According to ωB97M-V//ωB97X-D3(BJ), gaseous SiH2Br (name: bromosilyl radical) has an adiabatic ionization energy of 7.68 eV.
According to ωB97M-V//ωB97X-D3(BJ), gaseous CF3CFCHCH2 (remark: not checked against measurements) has an adiabatic ionization energy of 8.42 eV.
At the ωB97M-V//ωB97X-D3(BJ) level, gaseous WClBr2 (name: dibromochlorotungsten) (remark: not checked against measurements; a ground state's spin is unsure) shows an adiabatic ionization energy of 8.15 eV.
At the CCSD(T)//ωB97X-D3(BJ) level, gaseous Ta(NEtMe) (name: (ethylmethylamido)tantalum) (remark: not checked against measurements; a ground state's spin is unsure) shows an adiabatic ionization energy (the cation is rearranged) of 6.54 eV.